DFT results

At the rev-vdW-DF2 level, AlB5N4P2 (space group P3m1) shows an a of 2.872 Å, a lattice parameter c of 19.43 Å, a calculated density of 2.381 g/cm^3, an average nearest-neighbor distance of 1.683 Å, a smallest first-neighbour distance of phosphorus of 1.732 Å and a distance from phosphorus to the furthest atom in its first coordination sphere of 1.734 Å.

According to PBE, CuGaSTe (space group I212121) has an a of 5.708 Å, a unit-cell edge length b of 5.765 Å, a lattice parameter c of 11.43 Å, a calculated density of 5.175 g/cm^3, an average nearest-neighbor distance of 2.420 Å and a smallest first-neighbour distance of tellurium of 2.596 Å.

According to PBEsol, O6Pb2SnTi (space group Pmm2, no. 25) (+2.25% shear strain between [100] and [001]) has a strain energy of 0.967 meV atom⁻¹ and a shear component of the stress tensor of 0.893 GPa.

According to PBE+U, Ca3CoO6V (space group C2/c, no. 15) has a maximum spin magnetic moment on a single atom of 2.680 μ_B.

According to MS2, Ge2IrMo (space group P2_1, no. 4) has an electronic DOS in a window of about ±0.2 eV centered on the Fermi energy of 0.617 states/eV per atom.

In the lab, unstrained SnGeSb2Te5 (trigonal, P-3m1) shows a density of 6.46 g/cm³ (X-ray density). At the r2SCAN level, SnGeSb2Te5 (space group Cm) (+1% uniaxial strain along [001]) shows an a of 13.96 Å, a unit-cell edge length b of 6.177 Å, a lattice parameter c of 9.902 Å, a calculated density of 5.941 g/cm^3, an average nearest-neighbor distance of 2.865 Å and a smallest first-neighbour distance of tellurium of 2.719 Å.

At the PBE level, corundum-type O3Rh2 (at 1.5 GPa) shows an atomic volume of 11 Å³ per atom.

At the GFN1-xTB (tight binding) level, AsGa4P3 (space group P-4m2, no. 115) (-1.6% biaxial strain in the (001) plane) (remark: without LO-TO splitting) shows an ω_max(Γ) of 345 cm^-1.

According to SevenNet-0 (machine-learned potential), Ge2N8Si3Sn (space group Pm, no. 6) has a bulk modulus B of 177 GPa.

According to PBE+D3(BJ), GaInSe2Te (space group R3m, no. 160) (at 3 GPa) has a volumetric strain of -5.448 %.

According to GW (G0W0@PBEsol), Ge3Si5 (space group P-43m, no. 215) (-1.5% uniaxial strain along [110]) has a theoretical minimum direct band gap of 0.722 eV.

At the PBE level, N5Nb2TaZr2 (space group Imm2, no. 44) (+3% uniaxial strain along [100]) shows an electronic DOS in a window of about ±0.2 eV centered on the Fermi energy of 0.389 states/eV per atom and a longitudinal stress in uniaxial tension (+) or compression (−) of 9.255 GPa.